Computed values

According to HSE06 on r²SCAN geometries, an O atom (bonded to 1 In and 3 Zn at 1.90 to 2.32 Å) in amorphous InGaZnO4 (cooled at 3 K/ps) (defect-free, quenched sample 3) (remark: such values missed their lab check; a learned potential made the glass) has a C_Q(¹⁷O) of -1.48 MHz.